When PrBi2O4I (space group P4/mmm, tetragonal) (+1% strain applied along the [100] axis) is calculated with HSE06, the maximum local spin moment is 1.919 μ_B.
When AlBP2 (space group R3m, rhombohedral) is calculated with PBE, the average volume per atom is 16 Å^3/atom.